| Compound | Symmetry | Case | Theory | Remark | Result |
|---|---|---|---|---|---|
| unsupported 6-cation-layer (011) slab cleaved from ferroelectric o-HfO2 (Pca21) | - | polar along c, added OH⁻/H⁺ ion pairs at 1 per 37 Å² cell, anion on the positive face and cation on the negative | r2SCAN+rVV10 | not checked against measurements | average bond length of 2-fold coordinated O at the negative polar surface 2.05 Å; average Bader charge of O bonded to 2 cations at the negative polar face -1.31 e; average bond length of 3-fold coordinated O at the negative polar surface 2.11 Å; average Bader charge of O bonded to 3 cations at the negative polar face -1.31 e; mean length of the bonds from OH to its 2 coordinating metal ions at the negative polar termination 2.19 Å; average Bader charge q_B of OH bridging 2 cations on the negatively polarised face -0.70 e |
| gas-phase reaction PH2(NEtMe) → PH2 + NEtMe | - | - | ωB97M(2)//PBE0-D3(BJ) | not checked against measurements | bond strength as the dissociation enthalpy at T = 298 K 282.2 kJ/mol |
| EI fragmentation pathway MgS + e⁻ → Mg⁺ + S + 2e⁻ (gas phase) | - | - | ωB97M-V//ωB97X-D3(BJ) | not checked against measurements | thermochemical threshold at 0 K 9.66 eV |
| Si(110) surface with its remaining dangling bonds terminated by H | - | reaction SiHCl3(g) → SiHCl2* + Cl* (dissociative adsorption) at two bonded surface atoms (bare Ge and bare Ge), lateral cell area of 1.25 nm² | transition-state theory on HSE06-D3(BJ)//r2SCAN+rVV10 with a CCSD(T) cluster correction | r2SCAN+rVV10 missed its lab check on barriers | log10 k_ads→TS (k in s⁻¹) at 800 °C 9.2; log10 k_ads→TS (k in s⁻¹) at 1000 °C 9.6 |
| the reaction IrCl(CO)3(g) + 1/6 (CH3)2NNH2(g) → Ir(s) + 1/3 HCN(g) + 3 CO(g) + HCl(g) | - | - | ωB97M-V with measured sublimation enthalpies | this method missed its lab check | enthalpy change of the reaction at 298 K 1.41 eV |
| monoclinic Al7BN8 | Cm | hydrogen interstitial, ordered alloy | HSE06 | a lower state may be missing; the host's gap may be too narrow | transition level ε(1+/1−) measured from the VBM 3.47 eV; transition level ε(1+/1−) measured down from the CBM 1.59 eV |
| reaction [Bi(H2O)8]³⁺ + C6H4N3⁻ ⇌ [Bi(C6H5N3)(OH)(H2O)6]²⁺ + H2O in aqueous solution | - | ligand, in any protonation state: benzotriazole | PBE0-D3(BJ)/SMD//B3LYP-D4 with no outer waters | the same calculation in ωB97M-V/SMD missed its lab check; the method's mean absolute error on like measurements is 8.8 log units | log₁₀ K_bind (25 °C) 10.1 |
| amorphous In-Ga-Zn oxide (In:Ga:Zn = 1:3:2) | - | random O atom, defect-free | r2SCAN with half a core hole | such values missed their lab check; a learned potential made the glass | O K-edge XAS centroid (528–548 eV, 1 eV broadening, calibrated to the measured ZnO peak), averaged over the 8 sites bonded to 2 Ga and 1 Zn 539.13 eV; O K-edge NEXAFS centroid position (528 to 548 eV, broadened by 1 eV, energy axis calibrated on the experimental ZnO peak, mean of the 6 absorbing sites with a first coordination shell of 3 Ga) 539.27 eV; O K-edge XAS centroid (528–548 eV, 1 eV broadening, calibrated to the measured ZnO peak), averaged over the 3 sites bonded to 2 In and 1 Ga 538.50 eV; O K-edge NEXAFS centroid position (528 to 548 eV, broadened by 1 eV, energy axis calibrated on the experimental ZnO peak, mean of the 3 absorbing sites with a first coordination shell of 1 In, 1 Ga and 1 Zn) 539.07 eV |
| a-In–Ga–Zn–O with cation ratio In:Ga:Zn = 3:1:1 | - | O atom (bonded to 3 In and 1 Zn; 3.89 Å from the defect) at interstitial H (charge -1; as H on metal; nearest metals In at 1.8 Å, In at 2.2 Å, Ga at 2.6 Å, In at 2.8 Å and In at 3.4 Å) | r²SCAN | such values missed their lab check; a learned potential made the glass; usually not the lowest form at this charge; includes a lasting rearrangement of the glass | nuclear quadrupole coupling constant C_Q of ¹⁷O 3.58 MHz; quadrupole asymmetry parameter η 0.63 |
| a-In–Ga–Zn–O with cation ratio In:Ga:Zn = 1:1:2 | - | O atom (neighbours Ga at 1.85 Å (which has 3 O), Zn at 2.02 Å (4 O), In at 2.14 Å (5 O); 2.65 Å from the defect) at an O vacancy (charge +1; the missing O was bonded to 2 Ga and 1 Zn; nearest metals Ga at 1.7 Å, Ga at 2.2 Å, Ga at 3.1 Å, Zn at 3.3 Å and Zn at 3.4 Å) | LAK on r2SCAN geometries | not checked against measurements; a learned potential made the glass; this form is never the stable one in HSE06 | ¹⁷O isotropic hyperfine coupling constant -49.3 MHz; smallest-magnitude principal value of the ¹⁷O hyperfine tensor -41.9 MHz; principal ¹⁷O HFCC (middle in magnitude) -42.2 MHz; ¹⁷O hyperfine coupling A_zz (largest-magnitude principal value) -63.7 MHz |
| gas-phase ligand exchange Pt(MeCp)(CH3)3 + Si2H6 → PtH(MeCp)(CH3)2 + CH3SiH2SiH3 | - | - | PBE0-D3(BJ)//ωB97X-D3(BJ) | not checked against measurements; part of the path wasn't followed, so the barrier may be higher | enthalpy of the singlet transition state relative to the separated reactants at 298 K 114.9 kJ/mol |
| single Cl-for-O substitution in an amorphous oxide with cation composition In:Ga:Zn = 2:1:1 | - | O site originally coordinated by two Ga (1.86, 1.88 Å), one Zn (2.10 Å) and one In (2.14 Å) | HSE06 | a learned potential made the glass; not checked against measurements; one site in one model | V_O filling energy per ½Cl2 (charge 0 vacant, +1 occupied, ε_F at the CBM, negative if energy is released) -1.35 eV; V_O filling energy per ½Cl2 (charge +2 vacant, +1 occupied, ε_F at the CBM, negative if energy is released) -1.54 eV |
| Re3Ge7 | Cmcm | r2SCAN structure, axes a < b < c | PBEsol + Boltzmann transport with a constant mean free path | the same calculation in r2SCAN missed its lab check; so anisotropic that a polycrystal's value can lie far from the mean | ordinary R_H at 295 K (H ∥ a, low-field limit, negative if electron-like) -28.9 ×10⁻¹⁰ m³/C; weak-field ordinary Hall coefficient at 295 K with the magnetic field along the b axis -7.67 ×10⁻¹⁰ m³/C; low-field ordinary R_H (295 K, H ∥ c) -4.66 ×10⁻¹⁰ m³/C; direction-averaged initial slope dρ_H/dB of the ordinary Hall resistivity at 295 K (negative if electron-like) -13.7 ×10⁻¹⁰ m³/C |
| vanadium on S's site in free-standing monolayer 2H-WS2 | - | - | HSE06 | may be a broken-symmetry spin state; such sites, shapes and spins missed their lab check | total magnetic moment (spin only) in charge state 0 1 μB |
| the gas-phase dissociative ionization e⁻ + Hf(OiPr)3 → Hf(OiPr)2⁺ + OiPr + 2 e⁻ | - | - | PBE0-D3(BJ)//ωB97X-D3(BJ) | not checked against measurements | thermochemical threshold at 0 K 10.71 eV |
| bare tungsten(110) | - | reaction MoCl5 → MoCl4* + Cl* at a full inhibitor layer of butanethiol (bound by BuSH → C4H9* + S* + ½ H2; 2.7 per nm²), slab cell with a surface area of 1.48 nm² | r2SCAN+rVV10 | the inhibitors move aside, over an unknown barrier | interatomic distance between the reacting molybdenum and chlorine atoms at the transition state 3.52 Å; interatomic distance between the reacting molybdenum and tungsten atoms at the transition state 2.63 Å; interatomic distance between the reacting chlorine and tungsten atoms at the transition state 2.40 Å |
| beta-trisilicon tetranitride | - | magnesium on the silicon site, N↑ − N↓ equivalent to 2 μB at q = 0 and 1 μB at q = -1 | r²SCAN | depends on the cell's size; such barriers missed their lab check, and real ones can be far lower | hole capture barrier from Marcus theory (initial charge state -1) 0.00 eV |
| GaF3 adsorbed on the hydroxylated (0001) surface of α-Al2O3, with 15.3 bridging OH groups per nm² | - | 0.73 intact molecules per nm² | r2SCAN+rVV10 | - | closest bonding distance of adsorbate Ga to surface O 1.89 Å; length of the shortest O-H···F H-bond, measured from the surface H atom to the acceptor 1.82 Å; maximum adsorption-induced Ga–F bond length change 0.062 Å |
| amorphous InGaZnO4 | - | O atom (bonded to 2 In and 1 Ga; 2.94 Å from the defect) at an O vacancy (charge 0; the missing O was bonded to 1 In and 3 Zn; nearest metals Zn at 1.6 Å, Zn at 1.8 Å, In at 1.9 Å, Zn at 2.5 Å and Ga at 3.3 Å) | HSE06 on r2SCAN geometries | such values missed their lab check; a learned potential made the glass | nuclear quadrupole coupling constant C_Q of ¹⁷O 5.07 MHz |
| dissociation of adsorbed RuF into adsorbed Ru and F on Ru(0001) with 5.9 preadsorbed I atoms per nm² | - | lateral cell area: 1.02 nm² | RPBE//rev-vdW-DF2 | the barrier may be too high, as the path starts above the reactants' lowest state | intrinsic activation energy of the surface step, from the adsorbed reactant 0.49 eV; reverse E_a relative to isolated adsorbed products 0.53 eV; E_TS(covered) − E_TS(clean), both relative to the gas phase 0.31 eV |
| borosilicate glass (BSG) with 4 B atoms per 15 Si atoms (Si30B8O72 cell) | - | reaction Si-O + HF → Si-F + H-O of one molecule with one Si-O bond, reacted configuration for one typical 1.63 Å bond, starting first shell of attacked Si: 4 O, of departing O: 2 Si, starting angle at O 126° | r2SCAN+rVV10 | the glass is a bond-switching model | Bader charge on the attacked Si atom 3.27 e; partial charge (Bader) on the leaving O -1.45 e; Bader charge on the F atom of the molecule -0.86 e; QTAIM charge of the transferred H atom 0.66 e |
| gas-phase dissociative electron attachment e⁻ + GeMe3(Me-amd) → GeMe2(Me-amd) + CH3⁻ | - | Me-amd: N,N'-dimethylacetamidinato | r2SCAN-D4//ωB97X-D3(BJ) | not checked against measurements | thermochemical threshold at 0 K 3.23 eV |
| amorphous Ta2O5 surface bearing 4.7 OH groups per nm² | - | tricarbonyl(2,3-dimethylbutadiene)ruthenium adsorbed, slab cell with a surface area of 1.27 nm² | r2SCAN+rVV10 | not checked against measurements; one patch of a glass that a learned potential made; the slab has a lower form | ΔE_ads for the molecularly adsorbed state (negative = stable) -1.17 eV |
| a Si dangling bond (backed by two Si and one O) near the interface of HfO2/SiO2 on Si(001) | - | 0.5 Å into the Si from interface 4, the lower (001) face of Si against SiO2, total charge 0, reaction: among the atoms of Si-H + HF, a step that breaks Si-H, O-H and Hf-F and forms Si-F, Hf-H and H-H | r2SCAN+rVV10 + transition-state theory with a kT/h prefactor | one path at one site in one model; a more direct path may be much lower; not checked against measurements | log10 of the backward rate constant in s⁻¹, including ZPE correction, at 125 °C -20.0; log10 of the backward rate constant in s⁻¹, including ZPE correction, at 400 °C -6.3 |